DFT results

Task: estimate the r2SCAN+rVV10 result for Y3Se4 (C2/m).
Answer: unscreened Drude ħω_p 3.25 eV, unscreened plasma energy (minimum over polarisation directions) 2.80 eV, lowest bulk plasmon energy 1.49 eV, width of the transparency window above the plasmon 1.46 eV, solar energy absorption of an opaque layer 69 % and light transmittance τv of a 10 nm layer 89 %

Q: What does r2SCAN meta-GGA give for NbVC (P3m1)?
A: The unscreened Drude ħω_p is 2.82 eV, the unscreened plasma energy (minimum over polarisation directions) is 2.73 eV, the solar energy absorption of an opaque layer is 43 %, the light transmittance τv of a 10 nm layer is 17 % and the mean imaginary part of the interband dielectric function from 800 to 2500 nm is 41.

Q: What does r2SCAN meta-GGA give for La4In5Ge2 (P2/m)?
A: The unscreened Drude ħω_p is 2.90 eV, the unscreened plasma energy (minimum over polarisation directions) is 2.59 eV, the lowest bulk plasmon energy is 12.10 eV, the localized surface plasmon resonance quality factor −ε1/ε2 at 633 nm is 0.06, the solar energy absorption of an opaque layer is 45 % and the light transmittance τv of a 10 nm layer is 26 %.

Task: estimate the r2SCAN meta-GGA result for Sc5ZrIr4 (P4/mmm).
Answer: unscreened Drude ħω_p 3.44 eV, unscreened plasma energy (minimum over polarisation directions) 2.29 eV, lowest bulk plasmon energy 13.33 eV, localized surface plasmon resonance quality factor −ε1/ε2 at 633 nm 0.45, solar energy absorption of an opaque layer 38 % and light transmittance τv of a 10 nm layer 32 %

Q: What does r2SCAN meta-GGA give for Hf6Al7 (R-3m)?
A: The unscreened Drude ħω_p is 2.30 eV, the unscreened plasma energy (minimum over polarisation directions) is 2.19 eV, the lowest bulk plasmon energy is 17.17 eV, the localized surface plasmon resonance quality factor −ε1/ε2 at 633 nm is 0.09, the solar energy absorption of an opaque layer is 40 % and the light transmittance τv of a 10 nm layer is 18 %.

Q: What does r2SCAN meta-GGA give for Hf3Se4 (P6_3/m)?
A: The unscreened Drude ħω_p is 2.03 eV, the unscreened plasma energy (minimum over polarisation directions) is 1.72 eV, the lowest bulk plasmon energy is 19.76 eV, the solar energy absorption of an opaque layer is 56 %, the light transmittance τv of a 10 nm layer is 60 % and the energy width ΔE of the hyperbolic window is 0.00 eV.

Task: estimate the r2SCAN meta-GGA result for Sc4Rh2PdSn (R-3m).
Answer: unscreened Drude ħω_p 3.78 eV, unscreened plasma energy (minimum over polarisation directions) 3.49 eV, lowest bulk plasmon energy 12.94 eV, localized surface plasmon resonance quality factor −ε1/ε2 at 633 nm 0.15, solar energy absorption of an opaque layer 43 % and light transmittance τv of a 10 nm layer 50 %

Task: estimate the r2SCAN meta-GGA result for Ho5Mg24 (I-43m).
Answer: unscreened Drude ħω_p 2.78 eV, lowest bulk plasmon energy 11.31 eV, localized surface plasmon resonance quality factor −ε1/ε2 at 633 nm 1.1, solar energy absorption of an opaque layer 26 %, light transmittance τv of a 10 nm layer 26 % and mean imaginary part of the interband dielectric function from 800 to 2500 nm 57

Task: estimate the r2SCAN meta-GGA result for In3Ga5 (P4/mmm).
Answer: unscreened Drude ħω_p 10.21 eV, unscreened plasma energy (minimum over polarisation directions) 9.60 eV, lowest bulk plasmon energy 12.41 eV, localized surface plasmon resonance quality factor −ε1/ε2 at 633 nm 3.6, solar energy absorption of an opaque layer 7 % and light transmittance τv of a 10 nm layer 11 %

Task: estimate the r2SCAN meta-GGA result for YRhIn4 (Cmcm).
Answer: unscreened Drude ħω_p 4.51 eV, unscreened plasma energy (minimum over polarisation directions) 3.49 eV, lowest bulk plasmon energy 12.26 eV, localized surface plasmon resonance quality factor −ε1/ε2 at 633 nm 0.11, solar energy absorption of an opaque layer 38 % and light transmittance τv of a 10 nm layer 20 %

Q: What does r2SCAN meta-GGA give for CaCu2Ga5 (Immm)?
A: The unscreened Drude ħω_p is 5.66 eV, the unscreened plasma energy (minimum over polarisation directions) is 4.92 eV, the lowest bulk plasmon energy is 13.81 eV, the localized surface plasmon resonance quality factor −ε1/ε2 at 633 nm is 0.26, the solar energy absorption of an opaque layer is 31 % and the light transmittance τv of a 10 nm layer is 12 %.

Q: What does r2SCAN meta-GGA give for Y3Ir2Zn9 (Immm)?
A: The unscreened Drude ħω_p is 3.62 eV, the unscreened plasma energy (minimum over polarisation directions) is 2.69 eV, the lowest bulk plasmon energy is 13.92 eV, the localized surface plasmon resonance quality factor −ε1/ε2 at 633 nm is 0.62, the solar energy absorption of an opaque layer is 36 % and the light transmittance τv of a 10 nm layer is 32 %.

Task: estimate the r2SCAN meta-GGA result for CaPdSn2 (Cmcm).
Answer: unscreened Drude ħω_p 4.77 eV, unscreened plasma energy (minimum over polarisation directions) 4.50 eV, lowest bulk plasmon energy 13.20 eV, solar energy absorption of an opaque layer 44 %, light transmittance τv of a 10 nm layer 26 % and energy width ΔE of the hyperbolic window 0.00 eV

Task: estimate the r2SCAN meta-GGA result for La2YRu (Pnma).
Answer: unscreened Drude ħω_p 1.91 eV, unscreened plasma energy (minimum over polarisation directions) 1.75 eV, lowest bulk plasmon energy 11.20 eV, localized surface plasmon resonance quality factor −ε1/ε2 at 633 nm 0.05, solar energy absorption of an opaque layer 38 % and light transmittance τv of a 10 nm layer 20 %

Task: estimate the r2SCAN meta-GGA result for Sr3SnGe3 (Cmcm).
Answer: unscreened Drude ħω_p 2.13 eV, unscreened plasma energy (minimum over polarisation directions) 1.65 eV, lowest bulk plasmon energy 12.38 eV, solar energy absorption of an opaque layer 52 %, light transmittance τv of a 10 nm layer 25 % and energy width ΔE of the hyperbolic window 0.00 eV

Task: estimate the r2SCAN meta-GGA result for Sn5Bi (P6/mmm).
Answer: unscreened Drude ħω_p 9.03 eV, unscreened plasma energy (minimum over polarisation directions) 8.41 eV, lowest bulk plasmon energy 13.62 eV, localized surface plasmon resonance quality factor −ε1/ε2 at 633 nm 1.4, solar energy absorption of an opaque layer 13 % and light transmittance τv of a 10 nm layer 12 %

Q: What does r2SCAN meta-GGA give for Mg4Zn3Sn (P4/mmm)?
A: The unscreened Drude ħω_p is 8.52 eV, the unscreened plasma energy (minimum over polarisation directions) is 8.20 eV, the lowest bulk plasmon energy is 12.18 eV, the localized surface plasmon resonance quality factor −ε1/ε2 at 633 nm is 1.1, the solar energy absorption of an opaque layer is 17 % and the light transmittance τv of a 10 nm layer is 16 %.

Task: estimate the r2SCAN meta-GGA result for Y2Rh2Zn (Immm).
Answer: unscreened Drude ħω_p 4.22 eV, unscreened plasma energy (minimum over polarisation directions) 3.60 eV, lowest bulk plasmon energy 12.22 eV, solar energy absorption of an opaque layer 45 %, light transmittance τv of a 10 nm layer 32 % and energy width ΔE of the hyperbolic window 0.00 eV

Task: estimate the r2SCAN meta-GGA result for LaRuGa2 (P21/m).
Answer: unscreened Drude ħω_p 2.95 eV, unscreened plasma energy (minimum over polarisation directions) 2.77 eV, lowest bulk plasmon energy 14.08 eV, solar energy absorption of an opaque layer 45 %, light transmittance τv of a 10 nm layer 19 % and energy width ΔE of the hyperbolic window 0.00 eV

Task: estimate the r2SCAN meta-GGA result for CaMg2Si2 (I4/mmm).
Answer: unscreened Drude ħω_p 3.39 eV, unscreened plasma energy (minimum over polarisation directions) 3.34 eV, lowest bulk plasmon energy 13.68 eV, solar energy absorption of an opaque layer 54 %, light transmittance τv of a 10 nm layer 21 % and energy width ΔE of the hyperbolic window 0.00 eV

Q: What does r2SCAN meta-GGA give for B2 LuIr (Pm-3m)?
A: The unscreened Drude ħω_p is 4.24 eV, the lowest bulk plasmon energy is 12.21 eV, the localized surface plasmon resonance quality factor −ε1/ε2 at 633 nm is 1.1, the solar energy absorption of an opaque layer is 34 %, the light transmittance τv of a 10 nm layer is 46 % and the mean imaginary part of the interband dielectric function from 800 to 2500 nm is 57.

Q: What does r2SCAN meta-GGA give for NbWIr6 (P4/mmm)?
A: The unscreened Drude ħω_p is 5.61 eV, the lowest bulk plasmon energy is 13.92 eV, the solar energy absorption of an opaque layer is 37 %, the light transmittance τv of a 10 nm layer is 8 %, the energy width ΔE of the hyperbolic window is 0.00 eV and the mean imaginary part of the interband dielectric function from 800 to 2500 nm is 34.

Task: estimate the r2SCAN meta-GGA result for NiRuGe (Cm).
Answer: unscreened Drude ħω_p 3.58 eV, unscreened plasma energy (minimum over polarisation directions) 2.72 eV, lowest bulk plasmon energy 21.72 eV, localized surface plasmon resonance quality factor −ε1/ε2 at 633 nm 0.09, solar energy absorption of an opaque layer 40 % and light transmittance τv of a 10 nm layer 21 %

Q: What does r2SCAN meta-GGA give for Ca2ScIn3 (Cmmm)?
A: The unscreened Drude ħω_p is 4.09 eV, the unscreened plasma energy (minimum over polarisation directions) is 3.55 eV, the lowest bulk plasmon energy is 11.63 eV, the localized surface plasmon resonance quality factor −ε1/ε2 at 633 nm is 0.07, the solar energy absorption of an opaque layer is 39 % and the light transmittance τv of a 10 nm layer is 21 %.